1. FePd6Sb (space group P4/mmm), (001) in-plane biaxial strain of +3%, no out-of-plane cell relaxation: SevenNet-0 (machine-learned potential) energy difference ΔE with respect to the unstrained lattice 26.05 meV/atom, half-trace of the in-plane stress tensor (compression negative) 8.115 GPa
2. MoSe4Te2W2 (space group P3m1), +1.5% (0001) biaxial strain: r2SCAN+D3(BJ) energy difference ΔE with respect to the unstrained lattice 6.186 meV/atom, half-trace of the in-plane stress tensor (compression negative) 2.919 GPa
3. PuPd2Si2 (space group I4/mmm), +2.4% biaxial strain in the (110) plane, other dimensions held: DFT (PBEsol) (remark: doubtful) energy difference ΔE with respect to the unstrained lattice 18.74 meV/atom
4. FeOSe (space group P2_1/c), +1.2% (100) biaxial strain: r2SCAN meta-GGA energy difference ΔE with respect to the unstrained lattice 3.809 meV/atom, half-trace of the in-plane stress tensor (compression negative) 4.293 GPa
5. β-tin monosulfide (space group Cmcm), (001) in-plane biaxial strain of +3%, no out-of-plane cell relaxation: DFT (PBEsol) energy difference ΔE with respect to the unstrained lattice 10.62 meV/atom, half-trace of the in-plane stress tensor (compression negative) 2.292 GPa
6. AlAs3Ga3P (space group P3m1), (10-10) in-plane biaxial strain of +2%, no out-of-plane cell relaxation: GFN1-xTB (tight binding) energy difference ΔE with respect to the unstrained lattice 7.642 meV/atom, half-trace of the in-plane stress tensor (compression negative) 2.609 GPa
7. trititanium aluminide (space group P6_3/mmc), -0.5% (11-20) biaxial strain: EAM (force field) energy difference ΔE with respect to the unstrained lattice 0.591 meV/atom, half-trace of the in-plane stress tensor (compression negative) -1.081 GPa
8. CoNiP (space group P4/nmm), -3% biaxial strain in the (100) plane: DFT (PBEsol) energy difference ΔE with respect to the unstrained lattice 24.18 meV/atom, half-trace of the in-plane stress tensor (compression negative) -12.89 GPa
9. AsKRb2 (space group P6_3/mmc), -0.5% (0001) biaxial strain: MACE-MPA-0 (machine-learned potential) energy difference ΔE with respect to the unstrained lattice 0.240 meV/atom, half-trace of the in-plane stress tensor (compression negative) -0.189 GPa
10. ordered In0.875Al0.125Sb (space group Amm2), uniaxial [010] strain of -2%: DFT (PBEsol) energy difference ΔE with respect to the unstrained lattice 2.061 meV/atom, σ (uniaxial, tension positive) -1.059 GPa
11. rock-salt gallium telluride, uniaxial [001] strain of -0.75%: MACE-MPA-0 (machine-learned potential) energy difference ΔE with respect to the unstrained lattice 0.350 meV/atom, σ (uniaxial, tension positive) -0.584 GPa
12. H4K2Ni (space group I4/mmm), applied [001]–[100] shear of +1.5%: PET-MAD-S 1.6 (machine-learned potential) energy difference ΔE with respect to the unstrained lattice 0.070 meV/atom, shear stress σs 0.111 GPa